When Mo2CrN3 [Cmc21] (+2.4% biaxial strain in the (001) plane) is calculated with DFT-r2SCAN, the electronic density of states near the Fermi level (within about 0.4 eV) is 0.637 states/eV per atom, the E_strain is 18.57 meV per atom and the mean biaxial stress (tension positive) is 12.62 GPa.

When Pt4S3Se4Te [Cm, monoclinic] is calculated with PBE+D3(BJ), the electronic density of states near the Fermi level (within about 0.4 eV) is 0.322 states/eV per atom.

We ran DFT-PBE on Ta2Mo2Co11Ni [Amm2, orthorhombic] (biaxially strained by -2.25% in the (001) plane, cell otherwise fixed) and found that its electronic density of states near the Fermi level (within about 0.4 eV) is 0.868 states/eV per atom, its spin polarization ratio near the Fermi energy is -2.10 % and its maximum site-projected spin moment is 0.128 Bohr magnetons.

We ran PBE+rVV10L on TaMo3S5Se3 [Pm, monoclinic] (+1.5% uniaxial deformation along [001]) and found that its electronic density of states near the Fermi level (within about 0.4 eV) is 0.235 states/eV per atom.

When ordered Hf0.5Zr0.5N [P4mm, tetragonal] is calculated with WC, the electronic density of states near the Fermi level (within about 0.4 eV) is 0.305 states/eV per atom.

When VNb2TaO8 [Cmm2] (-1.5% biaxial strain in the (001) plane) is calculated with SCAN, the electronic density of states near the Fermi level (within about 0.4 eV) is 0.299 states/eV per atom, the spin polarization ratio near the Fermi energy is 74.91 % and the maximum site-projected spin moment is 2.308 Bohr magnetons.

We ran DFT (LDA) on ZrTa3Nb4N8 [P3m1, trigonal] (external pressure of 12 GPa) and found that its electronic density of states near the Fermi level (within about 0.4 eV) is 0.225 states/eV per atom.

When Ga2InB3P6 [P3m1, trigonal] is calculated with rev-vdW-DF2, the electronic density of states near the Fermi level (within about 0.4 eV) is 0.275 states/eV per atom.

We ran DFT-PBE on LaPdFeGe2 [F222] (-2.4% biaxial strain in the (001) plane, other dimensions held) and found that its electronic density of states near the Fermi level (within about 0.4 eV) is 0.759 states/eV per atom and its maximum site-projected spin moment is 1.958 Bohr magnetons.

We ran revPBE on PbSiCSn [Cm] (at 0.5 GPa) and found that its electronic density of states near the Fermi level (within about 0.4 eV) is 0.332 states/eV per atom.

We ran rev-vdW-DF2 on V2WMoTe8 [P3m1, trigonal] ((0001)-plane biaxial strain: -0.5%) and found that its electronic density of states near the Fermi level (within about 0.4 eV) is 0.366 states/eV per atom, its spin polarization ratio near the Fermi energy is -17.92 %, its maximum site-projected spin moment is 0.850 Bohr magnetons, its E_strain is 0.556 meV per atom and its mean biaxial stress (tension positive) is -0.663 GPa.

We ran GFN1-xTB (tight binding) on TaMo3S6Se2 [Pm, monoclinic] ((001)-plane biaxial strain: -2%) and found that its electronic density of states near the Fermi level (within about 0.4 eV) is 0.344 states/eV per atom.

When TiTaCo2Si2 [Pmn21] (+1.5% uniaxial strain along [001]) is calculated with DFT-PBEsol, the electronic density of states near the Fermi level (within about 0.4 eV) is 0.652 states/eV per atom, the E_strain is 2.483 meV per atom and the tension-positive uniaxial stress is 4.121 GPa.

We ran DFT-PBE on ordered Si0.25Ge1.75Mo [Pm, monoclinic] (biaxially strained by +1% in the (001) plane, cell otherwise fixed) and found that its electronic density of states near the Fermi level (within about 0.4 eV) is 0.153 states/eV per atom, its E_strain is 3.619 meV per atom and its mean biaxial stress (tension positive) is 3.619 GPa.

When TiMn2 [P63/mmc] (on the lattice of HfMn2) is calculated with DFT-PBE, the electronic density of states near the Fermi level (within about 0.4 eV) is 1.368 states/eV per atom.

We ran DFT-r2SCAN on Mo7CrN8 [Cm, monoclinic] ((001)-plane biaxial strain: -0.5%) and found that its electronic density of states near the Fermi level (within about 0.4 eV) is 0.408 states/eV per atom.